Calculated properties

With r2SCAN+DMFT at 600 K with a fixed double counting, we obtain for MnCo5Ga2 in I4/mmm a share of the density of states projected onto magnetic ions at the poorer gap edge in dynamical mean-field theory (0 if there is no gap or a wide band sets it) of 0.00 % and a DMFT average long-lived local moment per Mn atom of 3.22 Bohr magnetons.